Li2GeO3 (space group #44)
functional: r2SCAN
formation energy: -2.08 eV atom⁻¹

Li2Zn2O3 (space group C2)
functional: r2SCAN
formation energy: -1.72 eV atom⁻¹

FeScO3 (space group #160)
functional: r²SCAN+U+rVV10
formation energy: -2.78 eV atom⁻¹

MnOF2 (space group #191)
functional: r²SCAN+U
formation energy: -2.04 eV atom⁻¹

MnCrO4 (space group #12)
functional: r²SCAN+rVV10
formation energy: -1.99 eV atom⁻¹

Na6O(SO4)2 (space group Fm-3m)
functional: r2SCAN
formation energy: -1.87 eV atom⁻¹

Fr3Ra2SbBr4 (space group #123)
functional: r²SCAN+rVV10
formation energy: -1.82 eV atom⁻¹

Cs2AuBr4 (space group #65)
functional: r²SCAN+rVV10
formation energy: -1.28 eV atom⁻¹